First-principles data

compound; system; functional; remark; ¹⁷O quadrupole coupling C_Q (eQV_zz/h) [MHz]
amorphous InGaZnO4; "O atom (bonded to 2 In, 1 Ga and 1 Zn; 3.41 Å from the defect) at interstitial H (charge -1; as H on metal; nearest metals Zn at 1.7 Å, In at 1.9 Å, Zn at 2.7 Å, In at 2.9 Å and Ga at 3.3 Å)"; LAK on r2SCAN geometries; "such values missed their lab check; a learned potential made the glass; usually not the lowest form at this charge; includes a lasting rearrangement of the glass"; 1.27